With PET-MAD-S 1.6 (machine-learned potential), we obtain for a neutral aluminum-on-rhodium antisite (AlRh) in IrRhAl<sub>2</sub> in P4/mmm (32-atom supercell, elemental reference states) a formation enthalpy of 2.5 eV. With MACE-MPA-0 (machine-learned potential), we obtain for the neutral nitrogen vacancy (VN) (next to 3 Al and 3 In) in ScInAlN<sub>3</sub> in P3m1 (24-atom supercell, elemental reference states) a formation enthalpy of 2.1 eV. With DFT-PBE, we obtain for a neutral Mn vacancy in CsMnI3 in P63/mmc (30-atom cell, from the pure elements) (remark: doubtful) a formation enthalpy of 1.7 eV. With r2SCAN+rVV10, we obtain for GeSb<sub>2</sub>Se<sub>4</sub> in R3m an average volume per atom of 26 A^3/atom. Calculations on SrCa<sub>5</sub> in C2/m with PET-OMat-S (machine-learned potential) yield an enthalpy of formation of 0.0 eV/atom. Calculations on a (100) slab of ZrO<sub>2</sub> in P4<sub>2</sub>/nmc (t<sub>film</sub> = 7.2 Å) with MACE-MPA-0 (machine-learned potential) yield a specific surface energy of 0.8 J/m2. Measurements on ZrO2 (tetragonal, P42/nmc) find a mean surface energy of 0.9 J/m² (powder, nanostructure, surface enthalpy, nanocrystalline, area from XRD crystallite size, oxide melt solution calorimetry). With DFT-r2SCAN, we obtain for Mg<sub>2</sub>Cd<sub>3</sub>Te<sub>5</sub> in Cm a lattice parameter along the a axis of 7.995 Å, a cell parameter along the b axis of 4.616 Å and a cell parameter along the c axis of 18.98 Å. With DFT-PBEsol, we obtain for an atomically thin sheet of WTe<sub>2</sub> a VBM depth below vacuum of 4.7 eV.